First-principles data

Crystal & Symmetry & Method & Result \\
\hline
Nd3AlBr3 & Pm-3m & r2SCAN+rVV10 & volume 30.8 Å³/atom \\
Sr15SnW8O40 & P1 & r2SCANh & computed band gap with spin-orbit coupling 3.22 eV; density 6.62 g/cm³; energy above competing phases 29 meV/atom \\
Ra2Ta2O7 & Cmcm & r2SCAN+rVV10 & formation energy -3.26 eV/atom \\
La3SbN & R-3m & DFT (r2SCAN) & density 6.98 g/cm³; energy above competing phases 37 meV/atom; cohesive energy 5.06 eV/atom; states at Fermi level 0.71 per eV per atom \\